First-principles data

[Tersoff (force field)] Ge3Si in #187, uniaxially strained by +2% along [0001]: V/N = 22 Å³/atom